Simulation summary

crystal & symmetry & case & theory & remark & result \\
\hline
α-quartz SiO2 & - & N–Li complex (N_O–Li_i), charge -1, spin 1/2, about C1 symmetry, nucleus: N with 2 Si at 1.62 to 1.63 Å and 1 Li at 1.89 Å, part of the defect, 4.43 Å from the atom with the most spin & HSE06 hybrid DFT & this charge is never the stable one & a_iso(¹⁴N) 0.88 MHz; ¹⁴N anisotropic hyperfine constant b (A∥ = a + 2b) 0.09 MHz; ¹⁴N nuclear quadrupole coupling constant 1.29 MHz; EFG asymmetry (V_xx − V_yy)/V_zz 0.25; site spin magnetisation (Voronoi-cell integration) 0.002 electrons; p-projected spin magnetization within the atom's PAW sphere 0.001 electrons \\
SiH2I2* dissociating to SiH2I* + I* on Ni/Si-terminated NiSi(111) at 1.9 acac/nm² & - & 1.54 nm² cell, acac: acetylacetonate & r2SCAN+rVV10//rev-vdW-DF2 & the same calculation in rev-vdW-DF2 missed its lab check on clean surfaces' barriers; no saddle was found on the path & proposed-path barrier height above the adsorbed initial state 0.10 eV; maximum of the proposed path's energy profile (separately adsorbed products set to zero) 1.68 eV \\
gaseous ZnH(OMe) & - & name: hydrido(methoxo)zinc & G0W0@ωB97X-D3(BJ)//ωB97X-D3(BJ) & - & binding energy of the occupied level numbered 1 from the HOMO, degenerate sets counted once 10.0 eV \\
cubic RuSi & Pm-3m, #221 & Ta substituting for Ru, rich limits from the elemental reference phases or the onset of spontaneous vacancy formation, neglecting secondary compound phases & optB86b-vdW on r2SCAN geometries & not checked against measurements & solution energy of Ta under Ru-rich conditions, relative to bulk Ta 1.13 eV; solution energy of Ta under Si-rich conditions, relative to bulk Ta 0.52 eV \\